We ran PBEsol on HSE06 geometries on the zirconium–fluorine complex (Zr_{In}–Fᵢ) in bixbyite In₂O₃ in Ia3̄ (charge +1, spin 1/2, on the In site with 6 O at a mean 2.19 Å, about C1 symmetry, nucleus: In with 6 O at 2.09 to 2.23 Å, 2.13 Å from the atom with the most spin) (remark: a lower, rearranged state exists) and found that its quadrupole coupling eQVzz/h of ¹¹⁵In is 133 MHz and its net spin on the atom (in its Voronoi cell) is -0.004 electrons.